Formula; System; Theory; Remark; Result
non-crystalline In–Ga–Zn oxide with [In]:[Ga]:[Zn] = 3:1:2; "Ga atom (neighbours O at 1.83, 1.83 and 1.86 Å; nearest metal In at 2.78 Å; 1.79 Å from the defect) with the most spin in its sphere at an O vacancy (charge +1; the missing O was bonded to 1 In, 1 Ga and 2 Zn; nearest metals Ga at 1.8 Å, In at 2.0 Å, Zn at 2.6 Å, Zn at 2.8 Å and Zn at 2.9 Å)"; r²SCAN; "a learned potential made the glass; the structure isn't a minimum in HSE06; this form is never the stable one in HSE06"; "local s spin magnetization inside the PAW sphere 0.068 electrons; np↑ − np↓ within the atomic PAW sphere 0.093 electrons; d spin density integrated over the atom's PAW sphere 0.012 electrons"
zinc-blende BP; interstitial Cl atom (Clᵢ), each chemical potential set to the energy per atom of the pure element; rev-vdW-DF2 with HSE06 band edges; "a lower state may be missing; not checked against measurements"; "energy of defect formation with the Fermi level at the gap centre 7.19 eV; favoured charge state with the Fermi energy at the middle of the band gap 1 e"
the gas-phase dissociative ionization e⁻ + Ti(C5Me5) → Ti⁺ + C5Me5 + 2 e⁻; -; r2SCAN-D4//ωB97X-D3(BJ); "not checked against measurements; a ground state's spin is unsure"; thermodynamic threshold (T = 0 K) 9.94 eV
the aqueous cleavage of the Si-O bond of SiF3-OSi(OH)2F (a cluster model of SiO2) by acid hydrolysis with H3O⁺; 3 further explicit waters, etchant at 1 mol/L, associative path; LC-ωPBE-D3(BJ)/SMD//B3LYP-D4; "this method missed its lab check; probably too high, as the hydronium must stay beside the bond"; "ΔG(isolated reactants → Si–O cleavage TS4) at 25 °C 72.4 kJ mol⁻¹; Gibbs energy ΔG of the post-reactive complex relative to the reactants at infinite separation (25 °C) 53.8 kJ mol⁻¹"